Calculated properties

O interstitial in a monoclinic HfO2(010) stack sandwiched between TiN(001) electrodes, with 7.5 more O atoms per nm², host: monoclinic HfO2, distance from electrode surface plane: 5.5 Å at interface 1, defects per unit area: 9.4×10¹³ cm⁻²
functional: r²SCAN
remark: one site in one model; includes a wider rearrangement of the stack; a lone defect's would differ; only one void was searched; not checked against measurements
formation energy at the metal gate Fermi level, chemical potential from O2 molecules: -0.58 eV